Simulation summary

Q: What does r2SCAN+rVV10//rev-vdW-DF2 give for hydrogen loss from adsorbed HCOOH (HCOOH* → HCOO* + H*) on the Ru(0001) slab carrying 1.9 preadsorbed C5H4Me groups per nm² (in-plane cell area 1.59 nm²) (remark: the same calculation in rev-vdW-DF2 missed its lab check on clean surfaces' barriers; the clean surface's cell may differ in width)?
A: The transition-state energy relative to that on the clean surface, both referenced to the gas phase is -0.02 eV.

Task: estimate the RPBE//rev-vdW-DF2 result for the surface reaction CH3CH2I(ads) → CH3CHI(ads) + H(ads) on Ir(111) precovered with 1.9 ethylcyclopentadienyl groups per nm² (in-plane cell area 1.61 nm²) (remark: a reactant or product has no intact minimum; the clean surface's cell may differ in width).
Answer: transition-state energy relative to that on the clean surface, both referenced to the gas phase 0.80 eV

Q: What does r2SCAN+rVV10//rev-vdW-DF2 give for the reaction Rh(hfac)(CO)2* → Rh(hfac)(CO)* + CO* on Rh(211) precovered with 5.6 NH per nm² (1.78 nm² cell, hfac: hexafluoroacetylacetonate) (remark: the same calculation in rev-vdW-DF2 missed its lab check on clean surfaces' barriers; the slab's lower magnetic state isn't used; it binds differently on the clean surface)?
A: The transition-state energy relative to that on the clean surface, both referenced to the gas phase is 1.57 eV.

Task: estimate the optB88-vdW//rev-vdW-DF2 result for Mo((CH3)3CN)2Cl2* → Mo((CH3)3CN)2Cl* + Cl* over Mo(110) at 11.4 preadsorbed Si per nm² (in-plane cell area 1.75 nm²) (remark: the same calculation in rev-vdW-DF2 missed its lab check on clean surfaces' barriers; the surface itself rearranges; the clean surface's value is doubtful).
Answer: transition-state energy relative to that on the clean surface, both referenced to the gas phase 3.04 eV